Computed values

With RPBE on rescaled r²SCAN geometries, we obtain for an isolated [10-10] wire in vacuum, 1.05 nm in diameter, of rhenium (Re) (No. 194) (28 atoms per unit cell, T = 300 K, transport along the wire axis) (remark: not checked against measurements; functionals differ widely on its moments) a conductance in the ballistic limit of 7.97 G₀, a conductance per unit cross-section in the ballistic limit of 0.704 ×10¹⁵ S/m², an area-normalized ballistic conductance relative to bulk of 0.639 and a σ/σ_bulk in the constant relaxation time approximation with τ = τ_bulk of 0.251.

Calculations on an isolated [001] wire in vacuum, 0.48 nm in diameter, of ditungsten nitride (W2N) (No. 141) (12 atoms per unit cell, composition W8N4, T = 300 K, transport along the wire axis) with r2SCAN (remark: not checked against measurements; magnetic here, unlike the bulk, perhaps spuriously; functionals differ widely on its moments; another spin state competes; gapped, so only thermal carriers conduct and the value is very unsure) yield a conductance in the ballistic limit of 0.0387 G₀, a conductance per unit cross-section in the ballistic limit of 0.0163 ×10¹⁵ S/m², an area-normalized ballistic conductance relative to bulk of 0.0225 and a σ/σ_bulk in the constant relaxation time approximation with τ = τ_bulk of 0.0070.

With RPBE on rescaled r²SCAN geometries, we obtain for an isolated [110] wire in vacuum, 0.47 nm in diameter, of titanium trialuminide (Al3Ti) (No. 139) (D0_22, 6-atom repeat unit (Al4Ti2), T = 300 K, axial transport) (remark: not checked against measurements; partly reconstructed from the ideal cut) a G_ball (ΔE_F = -0.2 eV) of 1.17 G₀, a G_ball (ΔE_F = -0.1 eV) of 0.488 G₀, a G_ball (ΔE_F = +0.1 eV) of 0.827 G₀ and a G_ball (ΔE_F = +0.2 eV) of 2.28 G₀.

Calculations on an isolated [010] wire in vacuum, 0.77 nm in diameter, of Cu3Al intermetallic (No. 59) (a shorter than b, 20 atoms per repeat, as Al5Cu15, 300 K, current along the wire) with RPBE on rescaled r²SCAN geometries (remark: not checked against measurements) yield a conductance in the ballistic limit of 5.68 G₀, a conductance per unit cross-section in the ballistic limit of 0.898 ×10¹⁵ S/m², an area-normalized ballistic conductance relative to bulk of 0.942 and a σ/σ_bulk in the constant relaxation time approximation with τ = τ_bulk of 0.630.

Calculations on an isolated [100] wire in vacuum, 0.94 nm in diameter, of rhodium monosilicide (RhSi) (No. 62) (28 atoms per unit cell, composition Rh14Si14, T = 300 K, transport along the wire axis) with RPBE on rescaled r²SCAN geometries (remark: not checked against measurements; partly reconstructed from the ideal cut) yield a G_ball (ΔE_F = -0.2 eV) of 2.56 G₀, a G_ball (ΔE_F = -0.1 eV) of 1.31 G₀, a G_ball (ΔE_F = +0.1 eV) of 2.91 G₀ and a G_ball (ΔE_F = +0.2 eV) of 1.90 G₀.

With r2SCAN, we obtain for a free-standing 1.18 nm diameter [2-1-10] nanowire of TaSi2 (P6222) (36 atoms per repeat, as Ta12Si24, 300 K, current along the wire) (remark: not checked against measurements; partly reconstructed from the ideal cut; magnetic here, unlike the bulk, perhaps spuriously) a conductance in the ballistic limit of 2.78 G₀, a conductance per unit cross-section in the ballistic limit of 0.198 ×10¹⁵ S/m², an area-normalized ballistic conductance relative to bulk of 0.531, a σ/σ_bulk in the constant relaxation time approximation with τ = τ_bulk of 0.257 and a majority-spin fraction of the ballistic conductance of 46 %.

Calculations on an isolated [100] wire in vacuum, 0.63 nm in diameter, of Os2Al3 intermetallic (No. 139) (7 atoms per unit cell, composition Al4Os3, T = 300 K, transport along the wire axis) with r2SCAN (remark: not checked against measurements; magnetic here, unlike the bulk, perhaps spuriously; functionals differ widely on its moments; another spin state competes) yield a G_ball (ΔE_F = -0.2 eV) of 4.70 G₀, a G_ball (ΔE_F = -0.1 eV) of 2.67 G₀, a G_ball (ΔE_F = +0.1 eV) of 2.16 G₀ and a G_ball (ΔE_F = +0.2 eV) of 2.63 G₀.

With RPBE on rescaled r²SCAN geometries, we obtain for an isolated [0001] wire in vacuum, 0.97 nm in diameter, of Pt2Al3 intermetallic (No. 164) (24 atoms per unit cell, composition Al14Pt10, T = 300 K, transport along the wire axis) (remark: not checked against measurements) a conductance in the ballistic limit of 4.61 G₀, a conductance per unit cross-section in the ballistic limit of 0.472 ×10¹⁵ S/m², an area-normalized ballistic conductance relative to bulk of 1.46 and a σ/σ_bulk in the constant relaxation time approximation with τ = τ_bulk of 1.03.

Calculations on an isolated [100] wire in vacuum, 0.78 nm in diameter, of trimolybdenum silicide (Mo3Si) (No. 223) (16 atoms per unit cell, composition Mo12Si4, T = 300 K, transport along the wire axis) with r2SCAN (remark: not checked against measurements; magnetic here, unlike the bulk, perhaps spuriously) yield a G_ball (ΔE_F = -0.2 eV) of 6.77 G₀, a G_ball (ΔE_F = -0.1 eV) of 5.74 G₀, a G_ball (ΔE_F = +0.1 eV) of 5.41 G₀ and a G_ball (ΔE_F = +0.2 eV) of 4.93 G₀.

With r²SCAN on rescaled PBEsol geometries, we obtain for an isolated [110] wire in vacuum, 0.61 nm in diameter, of nickel (Ni) (No. 225) (7 atoms per unit cell, T = 300 K, transport along the wire axis) (remark: not checked against measurements) a conductance in the ballistic limit of 6.62 G₀, a conductance per unit cross-section in the ballistic limit of 1.71 ×10¹⁵ S/m², an area-normalized ballistic conductance relative to bulk of 1.01, a σ/σ_bulk in the constant relaxation time approximation with τ = τ_bulk of 1.16 and a majority-spin fraction of the ballistic conductance of 38 %.

With RPBE on rescaled r²SCAN geometries, we obtain for a free-standing 0.81 nm diameter [110] nanowire of Mo3Al (Pm-3n) (24 atoms per repeat, as Al6Mo18, 300 K, current along the wire) (remark: not checked against measurements; functionals differ widely on its moments; its moments gain little, and may vanish with more k-points) a conductance in the ballistic limit of 2.07 G₀, a conductance per unit cross-section in the ballistic limit of 0.304 ×10¹⁵ S/m², an area-normalized ballistic conductance relative to bulk of 0.622 and a σ/σ_bulk in the constant relaxation time approximation with τ = τ_bulk of 0.152.

With r²SCAN on rescaled PBEsol geometries, we obtain for an isolated [100] wire in vacuum, 1 nm in diameter, of cobalt metal (Co) (No. 225) (26 atoms per unit cell, T = 300 K, transport along the wire axis) (remark: not checked against measurements; a lower magnetic state may have been missed) a G_ball (ΔE_F = -0.2 eV) of 9.67 G₀, a G_ball (ΔE_F = -0.1 eV) of 10.8 G₀, a G_ball (ΔE_F = +0.1 eV) of 10.0 G₀ and a G_ball (ΔE_F = +0.2 eV) of 10.1 G₀.

Calculations on a free-standing 0.42 nm diameter [100] nanowire of Nb3Al (Pm-3n) (4 atoms per repeat, as AlNb3, 300 K, current along the wire) with PBEsol + non-self-consistent spin-orbit coupling on rescaled r²SCAN geometries (remark: not checked against measurements) yield a G_ball (ΔE_F = -0.2 eV) of 0.778 G₀, a G_ball (ΔE_F = -0.1 eV) of 0.0283 G₀, a G_ball (ΔE_F = +0.1 eV) of 0.0312 G₀ and a G_ball (ΔE_F = +0.2 eV) of 0.828 G₀.

Calculations on an isolated [0001] wire in vacuum, 0.84 nm in diameter, of Ni2Al3 intermetallic (No. 164) (20 atoms per unit cell, composition Al12Ni8, T = 300 K, transport along the wire axis) with RPBE on rescaled r²SCAN geometries (remark: not checked against measurements) yield a G_ball (ΔE_F = -0.2 eV) of 4.87 G₀, a G_ball (ΔE_F = -0.1 eV) of 5.81 G₀, a G_ball (ΔE_F = +0.1 eV) of 5.89 G₀ and a G_ball (ΔE_F = +0.2 eV) of 5.45 G₀.

Calculations on a free-standing 0.92 nm diameter [110] nanowire of Pt2Si (I4/mmm) (24 atoms per repeat, as Pt16Si8, 300 K, current along the wire) with PBEsol + non-self-consistent spin-orbit coupling on rescaled r²SCAN geometries (remark: not checked against measurements; gapped, so only thermal carriers conduct and the value is very unsure) yield a conductance in the ballistic limit of 1.08 G₀, a conductance per unit cross-section in the ballistic limit of 0.127 ×10¹⁵ S/m², an area-normalized ballistic conductance relative to bulk of 0.247 and a σ/σ_bulk in the constant relaxation time approximation with τ = τ_bulk of 0.0652.

With PBEsol + non-self-consistent spin-orbit coupling on rescaled r²SCAN geometries, we obtain for a free-standing 1.08 nm diameter [2-1-10] nanowire of NbSi2 (P6222) (30 atoms per repeat, as Nb10Si20, 300 K, current along the wire) (remark: not checked against measurements; partly reconstructed from the ideal cut; functionals differ widely on its moments; its moments gain little, and may vanish with more k-points; very sensitive to the Fermi level) a G_ball (ΔE_F = -0.2 eV) of 2.56 G₀, a G_ball (ΔE_F = -0.1 eV) of 2.84 G₀, a G_ball (ΔE_F = +0.1 eV) of 3.30 G₀ and a G_ball (ΔE_F = +0.2 eV) of 3.30 G₀.

With r2SCAN, we obtain for a free-standing 1.7 nm diameter [100] nanowire of TaP (I41md) (48 atoms per repeat, as Ta24P24, 300 K, current along the wire) (remark: not checked against measurements; magnetic here, unlike the bulk, perhaps spuriously) a conductance in the ballistic limit of 5.97 G₀, a conductance per unit cross-section in the ballistic limit of 0.203 ×10¹⁵ S/m², an area-normalized ballistic conductance relative to bulk of 3.98, a σ/σ_bulk in the constant relaxation time approximation with τ = τ_bulk of 1.57 and a majority-spin fraction of the ballistic conductance of 54 %.

With PBEsol on rescaled r²SCAN geometries, we obtain for a free-standing 0.47 nm diameter [100] nanowire of Al3Zr (I4/mmm) (D023 structure, 4 atoms per repeat, as Al3Zr, 300 K, current along the wire) (remark: not checked against measurements; functionals differ widely on its moments) a G_ball (ΔE_F = -0.2 eV) of 3.95 G₀, a G_ball (ΔE_F = -0.1 eV) of 3.12 G₀, a G_ball (ΔE_F = +0.1 eV) of 2.64 G₀ and a G_ball (ΔE_F = +0.2 eV) of 1.83 G₀.

With PBEsol + non-self-consistent spin-orbit coupling on rescaled r²SCAN geometries, we obtain for a free-standing 0.44 nm diameter [10-10] nanowire of Ta2N (P-3m1) (6 atoms per repeat, as Ta4N2, 300 K, current along the wire) (remark: not checked against measurements; functionals differ widely on its moments) a G_ball (ΔE_F = -0.2 eV) of 3.59 G₀, a G_ball (ΔE_F = -0.1 eV) of 3.75 G₀, a G_ball (ΔE_F = +0.1 eV) of 2.92 G₀ and a G_ball (ΔE_F = +0.2 eV) of 2.05 G₀.

Calculations on an isolated [111] wire in vacuum, 1.92 nm in diameter, of nickel monoaluminide (NiAl) (No. 221) (122 atoms per unit cell, composition Al61Ni61, T = 300 K, transport along the wire axis) with RPBE on rescaled r²SCAN geometries (remark: not checked against measurements) yield a G_ball (ΔE_F = -0.2 eV) of 27.1 G₀, a G_ball (ΔE_F = -0.1 eV) of 24.6 G₀, a G_ball (ΔE_F = +0.1 eV) of 31.1 G₀ and a G_ball (ΔE_F = +0.2 eV) of 30.4 G₀.

With r2SCAN, we obtain for an isolated [100] wire in vacuum, 0.47 nm in diameter, of Ru2Al3 intermetallic (No. 139) (4 atoms per unit cell, composition Al2Ru2, T = 300 K, transport along the wire axis) (remark: not checked against measurements; magnetic here, unlike the bulk, perhaps spuriously; functionals differ widely on its moments; another spin state competes) a conductance in the ballistic limit of 2.92 G₀, a conductance per unit cross-section in the ballistic limit of 1.29 ×10¹⁵ S/m², an area-normalized ballistic conductance relative to bulk of 2.64, a σ/σ_bulk in the constant relaxation time approximation with τ = τ_bulk of 2.91 and a majority-spin fraction of the ballistic conductance of 36 %.

With RPBE on rescaled r²SCAN geometries, we obtain for an isolated [100] wire in vacuum, 0.62 nm in diameter, of hafnium(III) nitride (HfN) (No. 225) (12 atoms per unit cell, composition Hf6N6, T = 300 K, transport along the wire axis) (remark: not checked against measurements) a conductance in the ballistic limit of 4.99 G₀, a conductance per unit cross-section in the ballistic limit of 1.24 ×10¹⁵ S/m², an area-normalized ballistic conductance relative to bulk of 1.19 and a σ/σ_bulk in the constant relaxation time approximation with τ = τ_bulk of 0.834.

With RPBE on rescaled r²SCAN geometries, we obtain for an isolated [110] wire in vacuum, 2.05 nm in diameter, of gold (Au) (No. 225) (55 atoms per unit cell, T = 300 K, transport along the wire axis) (remark: not checked against measurements) a conductance in the ballistic limit of 36.8 G₀, a conductance per unit cross-section in the ballistic limit of 0.833 ×10¹⁵ S/m², an area-normalized ballistic conductance relative to bulk of 0.954 and a σ/σ_bulk in the constant relaxation time approximation with τ = τ_bulk of 0.876.